Crystal & Symmetry & System & Theory & Remark & Result \\
\hline
ScTiCu₄SiAl & P4/mmm & - & rMS-RPBEl & - & cell volume per atom 13.8 Å^3/atom \\
Sc₂InGaO₆ & P-3m1 & under 3 GPa & GW (G₀W₀@PBEsol) & - & calculated bandgap 3.69 eV \\
PtAu5 & Cmmm & -3.6% biaxial strain in the (100) plane & DFT-HSE06 & without LO-TO splitting & top zone-centre optical mode 167 cm-1 \\
NiAu₂Zn & Fm-3m & - & DFT-HSE06 & - & elastic stiffness constant C44 79.18 GPa; Poisson's ratio (Hill) 0.422 \\
KNaZnO2 & C2/c & - & DFT-PBEsol & - & lowest Γ-point phonon frequency excluding acoustic modes (imaginary reported as negative) 48.74 cm-1 \\
ZnAl2SnN4 & I-4 & on the lattice of ZnGa2SnN4 & DFT-r2SCAN & - & average nearest-neighbour interatomic distance 1.961 Å; avg. NN distance at the Al site (4 neighbors) 1.920 Å \\
BaOs2O6 & P-31m & - & SevenNet-l3i5 (machine-learned potential) & - & ΔE_f -1.50 eV/atom \\
AgMnInS3 & P1 & - & DFT-HSE06 & - & cell volume per atom 24.0 Å^3/atom \\
CsRbH₂Br₄ & I422 & - & LAK & - & calculated bandgap 5.04 eV \\
SnPbGe₂Te₆ & P312 & - & DFT (LDA) & doubtful: the cell and its end members may not have kept one structure & formation energy referenced to the P-31m phases of SnGeTe₃ and PbGeTe₃ -3.909 meV per atom \\
Ti₂Ni & I4/mmm & under biaxial strain of +1.2% in the (001) plane & EAM (force field) & - & lowest Γ-point phonon frequency excluding acoustic modes (imaginary reported as negative) 209.9 cm-1 \\
Zn₄SeTe₃ & R3m & - & DFT-HSE06 & - & lowest Γ-point phonon frequency excluding acoustic modes (imaginary reported as negative) 36.16 cm-1 \\
Cu₃SnTe₄ & I-42m & - & DFT-HSE06 & - & cell volume per atom 27.8 Å^3/atom \\
InCrO2 & R-3m & +0.5% biaxial strain in the (11-20) plane & DFT-r2SCAN & without LO-TO splitting & top zone-centre optical mode 603 cm-1 \\
AuSbSe₂ & R-3m & - & DFT-r2SCAN & - & cell volume per atom 30.5 Å^3/atom \\
chalcopyrite MgSiP₂ & I-42d & under 0.5 GPa & PET-OMAD-S (machine-learned potential) & - & average κ_L at 300 K 15.23 W m⁻¹ K⁻¹; lattice thermal conductivity perpendicular to the c axis at 300 K 15.66 W m⁻¹ K⁻¹; c-axis phonon thermal conductivity κ_ph at T = 300 K 14.38 W m⁻¹ K⁻¹; lattice thermal conductivity (κ_xx + κ_yy + κ_zz)/3 at 300 K with one isotope per element 15.51 W m⁻¹ K⁻¹ \\